At the LDA level, a neutral Si antisite on the Ge site (site 4 of 7) in Sn3Ge7Si6 (space group R3m, rhombohedral) (48-atom supercell, referenced to the pure elements) (remark: doubtful: it includes the strain energy of another functional's geometry) shows a defect formation energy of 0.13 eV.

At the r²SCAN level, the (110) surface of Co4Mn (space group I4/m, tetragonal) (film 11.6 angstroms in thickness) shows a surface energy per unit area of 2.49 J/m^2.

At the PBEsol level, Co substituting for Ru (site 4 of 7) in Ru7Ir5 (space group P3m1) (4.76% Co) shows a mean density of states in a window of roughly ±0.4 eV centred on EF of 0.889 states/eV per atom.

According to r2SCAN+SOC, a neutral Te antisite on the Cd site (site 1 of 2) in ZnHgCd4Te6 (space group R3, rhombohedral) (24-atom supercell, referenced to the pure elements) (remark: doubtful: it includes the strain energy of another functional's geometry) has a defect formation energy of 2.39 eV.

According to r²SCAN, PdCaSi (space group P2_1/c, monoclinic) has a lattice parameter along the a axis of 5.898 Å, a length of lattice vector b of 5.761 Å and a unit cell dimension c of 7.756 Å.

According to PBEsol, the (10-10) surface of Ca2RuGa3 (space group P63/mmc) (4.7 Å film) has a surface energy per unit area of 0.92 J/m^2.

At the HSE06 level, a neutral vacancy on the Pd sublattice (next to 1 Al, 2 In and 9 Pd) in Al2InPd8 (space group P-1, triclinic) (33 atoms/cell) shows a mean density of states in a window of roughly ±0.4 eV centred on EF of 0.292 states/eV per atom.

According to SevenNet-l3i5 (machine-learned potential), Ta4NbC5 (space group I4/m) has a volume of 11.3 Å^3/atom.

According to LDA, Mo3TaGe7Si (space group Pm, monoclinic) has a mean density of states in a window of roughly ±0.4 eV centred on EF of 0.247 states/eV per atom.

At the PBEsol level, the (110) surface of Al4Cu5 (space group I4/mmm, tetragonal) (film 16.7 angstroms in thickness) shows a work function φ of 4.52 eV.

At the r²SCAN level, GeSbTe3 (space group P2_1/m, monoclinic) (remark: doubtful) shows a mean density of states in a window of roughly ±0.2 eV centred on EF of 0.530 states/eV per atom.

According to DD-r2SCANH, Cd2Hg3ZnS6 (space group P3m1) has a calculated largest gap near EF of 1.319 eV and a calculated occupied-unoccupied gap of 1.319 eV.

According to HSE06, Sr substituting for Ba in BaPdNiO4 (space group Imma) (1 in 4) has a calculated largest gap near EF of 2.069 eV, a calculated occupied-unoccupied gap of 2.069 eV, a M_tot per cell of 8 Bohr magnetons and a largest atomic spin magnetic moment of 1.737 Bohr magnetons.

According to LDA, a thin film exposing the (110) face of InCuAuY (roughly 10 angstroms thick) (remark: doubtful) has a mean density of states in a window of roughly ±0.2 eV centred on EF of 0.533 states/eV per atom.

According to r²SCAN, a Be-on-Si substitution in beta-molybdenum disilicide (1 in every 18 substituted) has a substitution energy E_sub of -0.07 eV.

According to HSE06, an Ag-on-Na substitution (site 1 of 2) in Na2Te2O7 (space group Imma, orthorhombic) (1 in every 8 substituted) (remark: doubtful: it includes the strain energy of another functional's geometry) has a substitution energy E_sub of 3.34 eV.